Simulation summary

With DFT-PBEsol, we obtain for a neutral H interstitial in K2SbNbO6 in Pm (30-atom cell) a maximum change in position of a host atom of 0.237 angstrom.